First-principles data

At the r2SCAN+U level, Li₃Mn₂FeO₆ (C2/m, No. 12) shows a ΔE to next VB (same spin) of 0.16 eV.
At the r²SCAN level, SnNb(PO4)2 (C2/m) shows a ΔE to next VB (same spin) of 2.14 eV.